Computed values

amorphous InGaZnO4 of low density (4.75 g/cm³), In atom (neighbours O at 2.06, 2.12, 2.13, 2.18 and 2.20 Å; nearest metal Ga at 3.01 Å; 4.63 Å from the defect) at an O vacancy (charge +1; the missing O was bonded to 2 Ga and 1 Zn; nearest metals Ga at 1.7 Å, Ga at 1.9 Å, Zn at 2.3 Å, Ga at 3.6 Å and In at 3.8 Å)
functional: DFT (r2SCAN)
remark: not checked against measurements; a learned potential made the glass; this method's Ga and In couplings were 30 to 70% too small in two measured radicals; the isotropic part lacks core polarization; this form is never the stable one in HSE06
isotropic hyperfine parameter a for In-115: 152 MHz
smallest-magnitude principal value of the ¹¹⁵In hyperfine tensor: 147 MHz
intermediate-magnitude principal value of the ¹¹⁵In hyperfine tensor: 148 MHz
¹¹⁵In A-tensor principal value (largest by absolute value): 162 MHz